First-principles data

Formula & Space group & Functional & Result \\
\hline
C11H14N2O4 & P-1 & r2SCAN+rVV10 & NN H–O separation 0.99 Å; NN C–H separation 1.08 Å; NN O–N separation 1.22 Å; NN C–N separation 1.28 Å; NN C–O separation 1.33 Å; shortest C–C distance 1.38 Å \\
Co2Se2Zr7 & Imm2 & r²SCAN & NN Zr–Co separation 2.55 Å; NN Zr–Se separation 2.81 Å \\
Ba3Te7Th & Imm2 & r2SCAN+rVV10 & shortest Te–Te distance 2.76 Å; NN Th–Te separation 3.16 Å; NN Ba–Te separation 3.49 Å \\
As2NaNbO7 & P1 & r²SCAN & NN As–O separation 1.66 Å; NN Nb–O separation 1.73 Å; NN Na–O separation 2.34 Å \\